Relaxed structures from a DFT study of Co substituting for Ti at the (131) twin boundary in C54 TiSi2

They can include metastable forms and reference structures, such as a clean host or a free molecule. Learned potentials proposed many of the starting structures, and made any amorphous part.

A periodic cell (CoSi96Ti47), relaxed in r2SCAN with the first 24 atoms held:
144
Lattice="6.2638 7.4844 0 -3.5063 7.4844 0 0 0 27.4326" pbc="T T T"
Ti 1.402 2.964 0.413
Si 0.336 5.353 0.404
Si -0.906 8.06 0.448
Si 3.979 8.061 0.448
Ti 2.78 10.448 0.413
Si 1.715 12.837 0.404
Si 0.205 0.773 0.925
Si 1.583 8.257 0.925
Ti -2.142 5.871 0.962
Ti 2.743 5.87 0.962
Si -1.057 3.393 1.124
Si 0.322 10.877 1.124
Si 1.327 4.375 25.55
Ti 0.109 6.912 25.626
Ti 4.994 6.912 25.626
Si 2.706 11.86 25.55
Si -0.995 9.371 25.68
Si 3.89 9.371 25.68
Si -2.344 6.435 25.895
Si 2.541 6.435 25.895
Si 0.037 1.687 26.008
Si 1.417 9.171 26.008
Ti -1.098 4.062 26.09
Ti 0.281 11.545 26.09
Ti 0.244 6.968 2.63
Ti 5.13 6.967 2.631
Si 1.445 4.499 2.74
Si -0.931 9.428 2.668
Si 3.955 9.423 2.666
Si 2.823 11.977 2.73
Ti 0.138 2.371 3.247
Si -1.007 4.826 3.239
Si 3.88 4.823 3.237
Ti 1.52 9.851 3.242
Si -2.202 7.358 3.3
Si 2.681 7.36 3.301
Ti 2.587 3.504 4.997
Si 1.41 5.984 4.97
Si 0.26 8.505 5.019
Si 5.146 8.502 5.016
Ti 3.97 10.985 4.995
Si 2.791 13.464 4.966
Si -2.187 8.847 5.525
Si 2.695 8.835 5.518
Si 0.148 3.898 5.588
Ti -1.039 6.373 5.564
Ti 3.853 6.365 5.554
Si 1.525 11.376 5.577
Si -1.134 2.488 7.227
Si 0.234 9.971 7.206
Si -2.315 5.04 7.328
Si 2.571 5.038 7.335
Ti -3.462 7.482 7.266
Ti 1.442 7.498 7.301
Si 0.13 5.363 7.821
Si 1.51 12.812 7.761
Ti 1.295 2.876 7.873
Si -1.029 7.898 7.901
Si 3.871 7.896 7.852
Ti 2.687 10.357 7.85
Ti -1.178 4.001 9.547
Si -2.361 6.496 9.524
Si 2.645 6.482 9.538
Ti 0.219 11.492 9.53
Si -0.051 1.459 9.607
Si 1.367 8.999 9.566
Si 1.287 4.416 10.144
Si -1.103 9.352 10.067
Si 3.744 9.426 10.092
Si 2.658 11.886 10.123
Ti 0.131 6.875 10.151
Co 5.046 6.852 10.206
Si 0.019 3.054 11.879
Si 3.746 5.653 11.915
Si 1.402 10.603 11.862
Si -1.154 5.619 11.961
Ti -2.273 8.078 11.974
Ti 2.586 8.085 11.964
Si 5.048 8.42 12.05
Si 0.169 8.523 12.15
Ti 2.461 3.453 12.341
Si 1.324 5.798 12.261
Si 2.71 13.326 12.279
Ti 3.828 10.937 12.358
Si 1.094 2.17 14.147
Ti -0.02 4.547 14.125
Si 2.457 9.646 14.138
Ti 1.369 12.051 14.082
Si -1.197 6.933 14.179
Si 3.691 6.934 14.153
Si 1.204 6.744 14.594
Ti 0.055 9.13 14.638
Ti 4.94 9.136 14.592
Si 2.571 14.221 14.636
Si 2.456 4.144 14.807
Si 3.818 11.629 14.814
Ti -2.359 8.019 16.331
Ti 2.524 8.018 16.329
Si -0.058 3.003 16.424
Si -1.187 5.56 16.375
Si 3.704 5.558 16.376
Si 1.326 10.491 16.432
Ti 1.251 5.135 16.924
Si -1.111 10.165 16.918
Si 3.777 10.159 16.916
Ti 2.628 12.614 16.943
Si 0.088 7.627 16.989
Si 4.973 7.628 16.983
Si -0.027 1.514 18.661
Ti -1.208 3.984 18.687
Si -2.382 6.47 18.717
Si 2.502 6.47 18.712
Si 1.349 9 18.663
Ti 0.172 11.473 18.688
Si 0.064 6.13 19.207
Si 4.949 6.135 19.208
Ti -1.09 8.608 19.235
Ti 3.794 8.609 19.23
Si 1.235 3.602 19.269
Si 2.614 11.087 19.271
Si 2.51 5.003 20.917
Si 3.889 12.485 20.918
Ti 1.33 7.471 20.969
Ti 6.215 7.472 20.97
Si 0.168 9.946 21.001
Si 5.052 9.945 21.001
Si 1.236 2.116 21.503
Ti 0.07 4.602 21.537
Si 2.614 9.599 21.506
Ti 1.449 12.086 21.537
Si -1.109 7.079 21.572
Si 3.775 7.08 21.572
Ti 2.506 3.466 23.235
Si 0.16 8.47 23.239
Si 5.045 8.471 23.239
Ti 3.884 10.95 23.235
Si 1.354 5.953 23.269
Si 2.733 13.438 23.268
Si 0.06 3.077 23.832
Si -1.078 5.594 23.767
Si 3.807 5.594 23.767
Si 1.439 10.562 23.832
Ti -2.277 8.09 23.862
Ti 2.608 8.091 23.862

A slab (CoSi96Ti47), relaxed in r2SCAN with the first 24 atoms held:
144
Lattice="6.2638 7.4844 0 -3.5063 7.4844 0 0 0 38.73" pbc="T T F"
Si 1.315 4.378 17.936
Si 2.694 11.862 17.936
Ti 0.093 6.913 18.009
Ti 4.978 6.913 18.009
Si -1.007 9.375 18.069
Si 3.877 9.375 18.069
Si -2.359 6.437 18.291
Si 2.526 6.437 18.291
Si 0.026 1.689 18.4
Si 1.405 9.173 18.4
Ti -1.11 4.064 18.481
Ti 0.269 11.548 18.481
Ti 1.395 2.971 20.236
Si 0.334 5.364 20.227
Ti 2.774 10.455 20.236
Si 1.713 12.848 20.227
Si -0.907 8.068 20.274
Si 3.978 8.069 20.274
Si 0.205 0.783 20.758
Ti -2.143 5.876 20.789
Ti 2.742 5.876 20.789
Si 1.584 8.267 20.758
Si -1.062 3.403 20.951
Si 0.317 10.887 20.951
Si 1.092 1.935 6.495
Ti -0.035 4.475 6.538
Si -1.268 6.989 6.533
Si 3.617 6.989 6.533
Si 2.471 9.419 6.495
Ti 1.344 11.96 6.538
Si 1.172 6.691 7.026
Si 2.551 14.175 7.026
Si 2.393 4.011 7.105
Ti 0.052 9.141 7.096
Ti 4.937 9.141 7.096
Si 3.772 11.495 7.105
Si -1.224 5.548 8.695
Si 3.661 5.548 8.694
Si -0.028 2.968 8.813
Ti -2.41 7.975 8.79
Ti 2.475 7.975 8.79
Si 1.351 10.452 8.813
Ti 1.215 5.13 9.306
Si -1.109 10.134 9.293
Si 3.776 10.134 9.293
Ti 2.593 12.614 9.306
Si 0.037 7.597 9.369
Si 4.922 7.597 9.369
Si -0.063 1.495 11.052
Ti -1.228 3.973 11.074
Si -2.404 6.454 11.095
Si 2.481 6.454 11.095
Si 1.315 8.979 11.051
Ti 0.151 11.457 11.074
Si 0.041 6.115 11.611
Si 4.926 6.115 11.611
Ti -1.123 8.591 11.649
Ti 3.762 8.591 11.649
Si 1.214 3.588 11.653
Si 2.593 11.072 11.653
Si 2.489 4.987 13.308
Si 3.868 12.472 13.308
Ti 1.314 7.462 13.361
Ti 6.199 7.462 13.361
Si 0.149 9.935 13.394
Si 5.034 9.935 13.394
Si 1.216 2.11 13.899
Ti 0.05 4.591 13.93
Si 2.594 9.594 13.899
Ti 1.429 12.075 13.93
Si -1.128 7.067 13.966
Si 3.757 7.067 13.966
Ti 2.49 3.461 15.626
Si 0.142 8.467 15.631
Si 5.027 8.467 15.631
Ti 3.869 10.945 15.626
Si 1.339 5.949 15.657
Si 2.718 13.433 15.657
Si 0.044 3.075 16.224
Si -1.095 5.59 16.16
Si 3.79 5.59 16.16
Si 1.422 10.56 16.224
Ti -2.293 8.087 16.256
Ti 2.591 8.087 16.256
Ti 0.247 6.982 22.453
Ti 5.131 6.985 22.456
Si -0.931 9.442 22.497
Si 3.954 9.444 22.501
Si 1.445 4.511 22.563
Si 2.824 11.996 22.565
Ti 0.142 2.383 23.062
Si -1.003 4.841 23.062
Si 3.884 4.841 23.061
Si -2.201 7.375 23.122
Si 2.683 7.376 23.121
Ti 1.52 9.868 23.061
Ti 2.594 3.523 24.82
Si 1.42 5.994 24.789
Si 0.268 8.526 24.839
Si 5.151 8.532 24.846
Ti 3.97 11.01 24.825
Si 2.8 13.481 24.794
Si -2.179 8.861 25.338
Si 2.706 8.864 25.344
Si 0.152 3.911 25.411
Ti -1.023 6.393 25.377
Ti 3.861 6.396 25.374
Si 1.529 11.396 25.41
Si -1.121 2.513 27.071
Si -2.29 5.043 27.129
Si 2.594 5.049 27.118
Ti -3.451 7.528 27.09
Ti 1.431 7.521 27.088
Si 0.265 9.988 27.053
Si 0.14 5.394 27.64
Si 1.536 12.89 27.634
Ti 1.329 2.898 27.658
Si -1.013 7.907 27.695
Si 3.871 7.914 27.71
Ti 2.703 10.386 27.668
Ti -1.122 4.04 29.419
Si -2.291 6.52 29.368
Si 2.589 6.523 29.388
Ti 0.277 11.526 29.353
Si 0.039 1.584 29.457
Si 1.425 9.077 29.46
Si 1.331 4.471 29.927
Si -1.01 9.381 29.921
Ti 0.138 6.915 30.012
Ti 5.027 6.902 29.992
Si 3.869 9.366 29.957
Si 2.702 11.966 30.033
Si 0.147 3 31.594
Si 1.381 10.505 31.645
Co 2.503 3.518 31.713
Si 3.705 5.523 31.7
Si -1.129 5.553 31.729
Ti -2.333 8.033 31.661
Ti 2.521 8.04 31.683
Si 1.335 5.717 32.196
Si 4.967 8.429 32.245
Si 0.023 8.601 32.239
Ti 3.877 10.91 32.212
Si 2.629 13.308 32.233

A slab (CoSi96Ti47), relaxed in r2SCAN with the first 24 atoms held:
144
Lattice="6.2638 7.4844 0 -3.5063 7.4844 0 0 0 38.73" pbc="T T F"
Si 1.315 4.378 17.936
Si 2.694 11.862 17.936
Ti 0.093 6.913 18.009
Ti 4.978 6.913 18.009
Si -1.007 9.375 18.069
Si 3.877 9.375 18.069
Si -2.359 6.437 18.291
Si 2.526 6.437 18.291
Si 0.026 1.689 18.4
Si 1.405 9.173 18.4
Ti -1.11 4.064 18.481
Ti 0.269 11.548 18.481
Ti 1.395 2.971 20.236
Si 0.334 5.364 20.227
Ti 2.774 10.455 20.236
Si 1.713 12.848 20.227
Si -0.907 8.068 20.274
Si 3.978 8.069 20.274
Si 0.205 0.783 20.758
Ti -2.143 5.876 20.789
Ti 2.742 5.876 20.789
Si 1.584 8.267 20.758
Si -1.062 3.403 20.951
Si 0.317 10.887 20.951
Si 1.206 1.948 6.501
Si 3.556 7.038 6.503
Si -1.254 7.141 6.494
Ti 1.341 11.932 6.529
Ti 0.029 4.537 6.571
Si 2.25 9.405 6.63
Si 2.45 3.989 7.144
Si 1.152 6.774 7.07
Ti 4.909 9.151 7.075
Si 3.794 11.512 7.139
Si 2.527 14.161 7.056
Co -0.023 9.147 7.432
Si -1.238 5.614 8.649
Si 3.678 5.559 8.693
Si -0.019 2.97 8.79
Ti -2.409 7.984 8.79
Ti 2.492 7.98 8.851
Si 1.318 10.421 8.862
Ti 1.218 5.145 9.285
Si 3.779 10.155 9.27
Ti 2.59 12.602 9.302
Si 0.037 7.629 9.394
Si 4.936 7.615 9.369
Si -1.133 10.117 9.361
Si -0.063 1.5 11.059
Ti -1.222 3.978 11.065
Si 2.483 6.445 11.111
Si -2.408 6.452 11.089
Si 1.316 8.991 11.064
Ti 0.157 11.454 11.069
Si 0.041 6.117 11.609
Si 4.929 6.112 11.612
Ti 3.763 8.594 11.642
Si 1.218 3.595 11.658
Ti -1.125 8.587 11.653
Si 2.599 11.075 11.666
Si 2.492 4.986 13.313
Si 3.871 12.474 13.309
Ti 1.315 7.459 13.364
Ti 6.198 7.462 13.36
Si 0.145 9.938 13.401
Si 5.033 9.937 13.392
Si 1.213 2.112 13.902
Ti 0.051 4.592 13.927
Si 2.594 9.593 13.898
Ti 1.432 12.075 13.93
Si -1.128 7.067 13.965
Si 3.759 7.067 13.966
Ti 2.489 3.461 15.629
Si 0.143 8.467 15.632
Si 5.028 8.468 15.63
Ti 3.869 10.945 15.625
Si 1.338 5.947 15.659
Si 2.718 13.434 15.657
Si 0.043 3.075 16.226
Si -1.096 5.589 16.162
Si 3.79 5.589 16.159
Si 1.423 10.56 16.224
Ti -2.293 8.088 16.256
Ti 2.591 8.087 16.255
Ti 0.247 6.984 22.455
Ti 5.132 6.984 22.455
Si -0.931 9.443 22.499
Si 3.954 9.443 22.499
Si 1.446 4.512 22.565
Si 2.825 11.997 22.565
Ti 0.142 2.383 23.061
Si -1.002 4.841 23.062
Si 3.883 4.841 23.062
Si -2.202 7.376 23.123
Si 2.683 7.376 23.123
Ti 1.52 9.868 23.061
Ti 2.594 3.526 24.824
Si 1.421 5.994 24.793
Si 0.266 8.53 24.842
Si 5.151 8.53 24.842
Ti 3.973 11.01 24.824
Si 2.8 13.478 24.793
Si -2.18 8.864 25.34
Si 2.705 8.864 25.34
Si 0.153 3.91 25.412
Ti -1.021 6.393 25.377
Ti 3.864 6.393 25.377
Si 1.532 11.394 25.412
Si -1.115 2.517 27.073
Si -2.292 5.047 27.125
Si 2.593 5.047 27.126
Ti -3.456 7.523 27.082
Ti 1.429 7.523 27.082
Si 0.264 10.002 27.073
Si 0.149 5.388 27.642
Si 1.528 12.873 27.642
Ti 1.329 2.905 27.66
Si -1.016 7.915 27.689
Si 3.869 7.915 27.689
Ti 2.708 10.389 27.659
Si 0.066 1.583 29.442
Ti -1.115 4.065 29.436
Si -2.294 6.533 29.371
Si 2.591 6.533 29.371
Si 1.445 9.067 29.442
Ti 0.264 11.549 29.436
Ti 0.145 6.907 29.94
Ti 5.03 6.907 29.94
Si -0.978 9.385 29.921
Si 3.907 9.384 29.921
Si 1.333 4.483 30.04
Si 2.711 11.967 30.04
Si 0.066 2.946 31.633
Ti -2.278 8.08 31.645
Ti 2.607 8.08 31.645
Si 1.445 10.43 31.633
Si -1.157 5.634 31.718
Si 3.728 5.634 31.718
Ti 2.523 3.411 32.198
Si 1.285 5.926 32.206
Si 0.141 8.349 32.238
Si 5.026 8.349 32.238
Ti 3.902 10.895 32.198
Si 2.664 13.411 32.206
